SCAN+rVV10 predicts that Ta10CoIr (C2/m) (remark: doubtful: it includes the strain energy of another functional's geometry) has a Ta$_{5}$Ir–Ta$_{5}$Co mixing energy (Cmmm endmembers as reference) of 2.711 meV per atom.